* polar orthorhombic (Pca21) ZrO2 with Sr on 3.12% of the cation sites and compensating vacancies on 1.56% of the O sites, (111) film at -2% biaxial strain, one quasi-random Zr31SrO63 cell, single domain, axis 1 the long one and 3 along the polarization as counted from fluorite: r²SCAN+rVV10 (remark: not checked against measurements) elastic tensor component C44 87 GPa, elastic tensor component C55 90 GPa, elastic tensor component C66 121 GPa